Computed values

PET-MAD-S 1.6 (machine-learned potential) predicts that K4Au4SnGe [C2] has a lowest zone-center optical phonon frequency (negative if imaginary) of 43.50 1/cm.
r2SCAN gives Ti12Cu3Ni [I4/mmm] (-1% uniaxial strain along [110]) an average lateral strain of 0.376 %.
HSE06+BSE predicts that orthorhombic CFN [Pmmn, no. 59] (at 1.5 GPa) has an Eb (lowest direct exciton) of 2.998 eV, a spectral position of the lowest-energy bright exciton of 4.490 eV and a n(589 nm) with excitonic effects of 1.554.
HSE06 gives tetragonal Ag2Al3 [I4/mmm, no. 139] (at the lattice parameters of Ru2Al3) a density of electronic states g(E) within roughly 0.2 eV on either side of the Fermi level of 0.378 states/eV per atom.
r2SCAN predicts that Nb2Se3 [P21/m] (+3% shear strain between [001] and [010]) has a density of electronic states g(E) within roughly 0.2 eV on either side of the Fermi level of 0.462 states/eV per atom, a strain energy of 2.679 meV atom⁻¹ and a shear stress of 1.380 GPa.
PBEsol predicts that orthorhombic FeCuSn [Cmcm, no. 63] has a calculated bandgap of 0.00 eV.
PET-OMat-S (machine-learned potential) predicts that monoclinic InB3NP3 [Pm, no. 6] has a volume of 13.7 Å^3/atom.
r2SCAN predicts that TaZrCN [R-3m] has a volume of 11.7 Å^3/atom.
r2SCAN gives tetragonal PtAlIn [P4/nmm, no. 129] (+2.25% [100] uniaxial strain) a volume of 19.6 Å^3/atom.
PBEsol gives rhombohedral AgSn2Sb [R-3m, no. 166] a density of electronic states g(E) within roughly 0.4 eV on either side of the Fermi level of 0.453 states/eV per atom.
MACE-MPA-0 (machine-learned potential) predicts that cubic MnCuZn6 [Fm-3m, no. 225] (remark: not the ground state; without LO-TO splitting) has a highest optical phonon frequency at Γ of 199 1/cm.
LDA+SOC gives tetragonal MnCo2Ni9 [P4/mmm, no. 123] (at 4 GPa) a calculated bandgap of 0.00 eV.
PET-OMat-S (machine-learned potential) predicts that monoclinic ordered TiSi0.5Ge0.5 [C2/m, no. 12] ((100) plane strained biaxially by +1%) has a volume of 15.6 Å^3/atom.
SevenNet-0 (machine-learned potential) gives tetragonal Co4Au5 [I4/mmm, no. 139] a lowest zone-center optical phonon frequency (negative if imaginary) of 38.89 1/cm.
RS-DDH gives SrMgO4 [C2] a calculated bandgap of 6.17 eV.
PBEsol gives hexagonal UCoGa [P-62m, no. 189] ((0001) plane strained biaxially by +2.4%) a density of electronic states g(E) within roughly 0.2 eV on either side of the Fermi level of 1.466 states/eV per atom, an electron spin polarization in an energy window around EF of 56.62 %, a maximum atom-resolved spin moment of 1.118 μ_B, a strain energy of 9.357 meV atom⁻¹ and a ⟨σ∥⟩ (tension positive) of 3.567 GPa.